Computed values

Q: What does optB88-vdW on rev-vdW-DF2 geometries give for an ordered monolayer of the phosphonic acid C12H11O3P (R-PO(OH)2 → RPO3H* + ½ H2, R = biphenyl-4-yl) on adsorbate-free Ag(111) surface (3.97 molecules per square nanometre, with 2 in the computational cell) (remark: not checked against measurements; noisy by about 0.05 eV)?
A: The work function of the uncoated surface is 4.81 eV.

Task: estimate the r2SCAN+rVV10 with HSE06 band edges result for Sb substituting for Se (SbSe) in α-Bi2Se3 (Wyckoff 6c, CN = 3 (Bi), d_avg = 2.85 Å, growth conditions minimizing the formation energy, with μ_Sb − μ_Sb(element) = 0 eV and μ_Se − μ_Se(element) = -0.71 eV) (remark: not checked against measurements).
Answer: formation energy with Fermi level in mid gap 0.66 eV

Q: What does RPBE//rev-vdW-DF2 give for Al(N(CH3)2)(acac)* → Al(N(CH3)2)* + acac* on Al/Ru-terminated RuAl(110) (acac: acetylacetonate) (remark: DFT didn't follow the whole path)?
A: The activation barrier from the adsorbed reactant is 1.48 eV.

Q: What does PBE0-D3(BJ)//ωB97X-D3(BJ) give for the gas-phase oxidative addition WCp2 + HBr → WHCp2Br (remark: the same calculation in ωB97M-V missed its lab check on transition metals' reaction enthalpies; strong spin-orbit coupling is left out)?
A: The reaction enthalpy at 298 K is -236.0 kJ/mol.